Calculated properties

compound  space group  case  theory  remark  result
ordered Cd2Mg0.5Hg0.5BeTe4  Imm2, No. 44  +3.6% [001]/[010] shear strain  PET-OMat-S (machine-learned potential)  -  strain-induced change in total energy 2.882 meV per atom; shear stress τ 0.784 GPa
Cu2IrCoHf2Sc2  P-4m2, No. 115  (100) in-plane biaxial strain of +3%  PET-OMat-S (machine-learned potential)  -  strain-induced change in total energy 17.71 meV per atom; ⟨σ_∥⟩ (tension positive) 5.381 GPa
Mg4S2SeTe  P3m1  +1% biaxial strain in the (0001) plane  PBEsol  -  strain-induced change in total energy 1.081 meV per atom; ⟨σ_∥⟩ (tension positive) 0.668 GPa
HfWMn4  F-43m  +4.5% uniaxial strain along [111], other dimensions held  PET-OMAD-S (machine-learned potential)  -  strain-induced change in total energy 23.00 meV per atom; uniaxial normal stress (compression negative) 12.36 GPa
Ni5Co7  Pmm2, No. 25  uniaxial strain ∥ [001]: +2%  HISS  doubtful  strain-induced change in total energy -29.53 meV per atom; uniaxial normal stress (compression negative) 2.939 GPa
Ru7NiV2Si6  Fmm2, No. 42  (001) in-plane biaxial strain of -1.5%  MACE-MPA-0 (machine-learned potential)  -  strain-induced change in total energy 6.417 meV per atom; ⟨σ_∥⟩ (tension positive) -5.396 GPa
Fe3CoMn2  C2/m  +0.8% biaxial strain in the (001) plane  CHGNet 0.3.0 (machine-learned potential)  -  strain-induced change in total energy 0.781 meV per atom; ⟨σ_∥⟩ (tension positive) 1.396 GPa
Al3LaMg4  P4/mmm, No. 123  (100) in-plane biaxial strain of -3%  PET-MAD-S 1.6 (machine-learned potential)  -  strain-induced change in total energy 12.50 meV per atom; ⟨σ_∥⟩ (tension positive) -3.024 GPa
alpha-lead dioxide  -  uniaxial strain ∥ [100]: -0.8%  BEEF-vdW  -  strain-induced change in total energy 0.179 meV per atom; uniaxial normal stress (compression negative) -0.602 GPa
TaW5  P4/mmm, No. 123  (001) in-plane biaxial strain of +2%  EAM (force field)  -  strain-induced change in total energy 19.11 meV per atom; ⟨σ_∥⟩ (tension positive) 9.287 GPa
dimolybdenum nitride  I4_1/amd, No. 141  uniaxial strain ∥ [110]: +1.6%  MACE-MPA-0 (machine-learned potential)  -  strain-induced change in total energy 2.105 meV per atom; uniaxial normal stress (compression negative) 3.433 GPa
ordered HgS0.2Se0.2Te0.6  R3m, No. 160  (0001) in-plane biaxial strain of +0.8%  PBEsol  -  strain-induced change in total energy 0.939 meV per atom; ⟨σ_∥⟩ (tension positive) 0.608 GPa
aluminum diboride  P6/mmm, No. 191  uniaxial strain ∥ [11-20]: +1%  SevenNet-0 (machine-learned potential)  -  strain-induced change in total energy 0.813 meV per atom; uniaxial normal stress (compression negative) 3.070 GPa
monoclinic AlNbO4  C2/m  -0.8% uniaxial strain along [010]  PET-OMat-S (machine-learned potential)  -  strain-induced change in total energy 0.696 meV per atom; uniaxial normal stress (compression negative) -2.201 GPa
RuNb5  P4/mmm, No. 123  (001) in-plane biaxial strain of +1%  MACE-MPA-0 (machine-learned potential)  -  strain-induced change in total energy 3.994 meV per atom; ⟨σ_∥⟩ (tension positive) 3.630 GPa
copper molybdate-III  -  (001) in-plane biaxial strain of +2%  MACE-MPA-0 (machine-learned potential)  -  strain-induced change in total energy 3.887 meV per atom; ⟨σ_∥⟩ (tension positive) 2.531 GPa